{"formula": "ordered InSe0.5S0.5", "sg": "P-3m1", "case": "neutral indium antisite on the sulfur site (In_S), 32-atom supercell, elemental reference states", "xc": "r2SCAN+D3(BJ)", "formation energy [eV]": 3.42}
{"formula": "CaPdPtGe2", "sg": "Cmme", "case": "indium dopant on a germanium site (In_Ge) (5-fold site), sublattice concentration 1/12", "xc": "PBEsol", "substitution energy [eV]": 0.54}
{"formula": "Sc4InBiO", "sg": "P21/m", "case": "neutral vacant scandium site (Vac_Sc) (site 2 of 3), cell size N_atoms = 28", "xc": "PBEsol", "remark": "doubtful: it relaxed to a cell whose proportions differ from the given one's by over 8%", "density of states within about 0.4 eV of the Fermi level [states/eV per atom]": 0.731}
{"formula": "La3PSe2", "sg": "C2/m", "case": "(010) surface, 12.7 Å film", "xc": "PBEsol", "surface energy [J/m²]": 1.29}
{"formula": "Ga7AlN6P2", "sg": "Cm", "case": "C substituting for P (next to 1 Al and 3 Ga), 1 in 4", "xc": "PBEsol", "density of states within about 0.4 eV of the Fermi level [states/eV per atom]": 0.056}
{"formula": "NiAuSn4", "sg": "P21/c", "case": "(001) surface, 9.9 Å film", "xc": "PBEsol", "density of states within about 0.2 eV of the Fermi level [states/eV per atom]": 0.497}
{"formula": "ordered Mg0.5Hg0.5Te", "sg": "I-42d", "xc": "r²SCAN", "lattice constant a [Å]": 6.502, "lattice constant c [Å]": 13.10}
{"formula": "In2Si2O7", "sg": "C2/m", "case": "Pd substituting for In, 1 in 6", "xc": "DD-r2SCANH", "remark": "doubtful", "calculated widest gap near the Fermi level [eV]": 3.934}